{"compound": "(101) Fe2Hf3In surface", "space_group": "#123", "system": "11.7 Å thick film", "method": "vdW-DF-cx", "work function [eV]": 3.42}